Task: estimate the r2SCAN+rVV10 result for β-CsBiS2 (P21/c).
Answer: band center ε_3p − E_VBM of occupied S states -1.55 eV

Q: What does HSE06 hybrid DFT give for Au2MgPd5 (Pbam)?
A: The calculated E_g is 0.00 eV.